First-principles data

Formula, Space group, System, Theory, Remark, Isotropic ⁶⁹Ga hyperfine coupling a [MHz], Axial ⁶⁹Ga hyperfine coupling b (A∥ = a + 2b) [MHz]
hexagonal GaN, -, "manganese-scandium pair (Mn_{Ga}–Sc_{Ga}), charge +1, spin 3/2, about Cs symmetry, nucleus: Ga with 4 N at 1.93 to 2.01 Å, 3.2 Å from the atom with the most spin, mean of 2 alike", PBEsol on HSE06 geometries, the isotropic part lacks core polarization, 20.8, 1.27
monoclinic Ga2O3, -, "arsenic substituting for gallium, charge +1, spin 1/2, on the Ga site with 4 O at a mean 1.84 Å, about Cs symmetry, nucleus: Ga with 6 O at 1.92 to 2.11 Å, 3.54 Å from the atom with the most spin, mean of 2 alike", r2SCAN on HSE06 geometries, this charge is never the stable one; the isotropic part lacks core polarization; in a test radical the isotropic part was over 25% off the all-electron value, 64.9, 2.22
zinc-blende GaAs, No. 216, "titanium in an interstitial position, charge +2, spin 1, about C3v symmetry, nucleus: Ga with 4 As at 2.44 to 2.49 Å, 4.7 Å from the atom with the most spin, mean of 6 alike", PBEsol on HSE06 geometries, the isotropic part lacks core polarization, 17.4, 0.63